Calculated properties

According to DFT (PBEsol), Mg4LaAg (P4/mmm) (remark: doubtful) has a N(E) within ~0.2 eV of E_F of 0.566 states/eV per atom.
According to MN15-L, NbTiCN (P-6m2) has a N(E) within ~0.2 eV of E_F of 0.422 states/eV per atom.
According to DFT-LDA, Co2PdSn4 (R-3m) has a N(E) within ~0.2 eV of E_F of 0.561 states/eV per atom.
At the hybrid DFT (HSE06) level, Co3Al2Ge2 (Immm) (-1% biaxial strain in the (100) plane) shows a N(E) within ~0.2 eV of E_F of 0.282 states/eV per atom, a strain energy E_s of 2.463 meV atom⁻¹ and an average in-plane stress (tensile positive) of -3.128 GPa.
At the HSEsol level, RePt8 (I4/mmm) shows a N(E) within ~0.2 eV of E_F of 0.785 states/eV per atom.
At the hybrid DFT (HSE06) level, Nb2W2TiC5 (P3m1) shows a N(E) within ~0.2 eV of E_F of 0.302 states/eV per atom.
According to DFT (PBEsol), Ti3Si (Cmcm) has a N(E) within ~0.2 eV of E_F of 0.898 states/eV per atom.
According to DFT (PBEsol), Nb5Cr (P4/mmm) has a N(E) within ~0.2 eV of E_F of 1.290 states/eV per atom.
According to optPBE-vdW, AgIr7 (P4/mmm) (-1.5% biaxial strain in the (110) plane) has a N(E) within ~0.2 eV of E_F of 0.942 states/eV per atom, a strain energy E_s of 10.12 meV atom⁻¹ and an average in-plane stress (tensile positive) of -7.367 GPa.
According to rSCAN, Ba4PtP (P2/m) (+0.5% biaxial strain in the (010) plane) has a N(E) within ~0.2 eV of E_F of 0.639 states/eV per atom.
At the SCAN level, TiAu (P4/mmm) (remark: doubtful: it relaxed to a cell whose proportions differ from the given one's by over 8%) shows a N(E) within ~0.2 eV of E_F of 1.310 states/eV per atom, an average band velocity magnitude at E_F of 4.022 10⁵ m/s, a free-carrier plasma energy averaged over all directions of 6.607 eV, a free-carrier plasma energy in the ab plane of 6.909 eV, an intraband plasma frequency ω_p (E ∥ c) of 5.958 eV and a product of resistivity and electron mean free path, averaged over directions of 5.655 10⁻¹⁶ Ω m².
At the hybrid DFT (HSE06) level, CrIr (Pmma) shows a N(E) within ~0.2 eV of E_F of 0.627 states/eV per atom and an average band velocity magnitude at E_F of 4.836 10⁵ m/s.
According to r2SCAN+rVV10, NbTiB4 (P6/mmm) has a N(E) within ~0.2 eV of E_F of 0.234 states/eV per atom, a free-carrier plasma energy averaged over all directions of 6.852 eV, a free-carrier plasma energy in the ab plane of 6.871 eV, an intraband plasma frequency ω_p (E ∥ c) of 6.815 eV, a product of resistivity and electron mean free path, averaged over directions of 8.788 10⁻¹⁶ Ω m² and an in-plane ρλ product of 8.749 10⁻¹⁶ Ω m².
At the OFR2 level, BaCuSn (P-6m2) (on the lattice of BaAuSn) shows a N(E) within ~0.2 eV of E_F of 0.707 states/eV per atom and an average band velocity magnitude at E_F of 3.945 10⁵ m/s.
According to r2SCAN-L, CuInTe2 (R3m) has a N(E) within ~0.2 eV of E_F of 0.112 states/eV per atom.
At the WC level, ordered HfAs0.5P0.5 (R3m) shows a N(E) within ~0.2 eV of E_F of 0.142 states/eV per atom.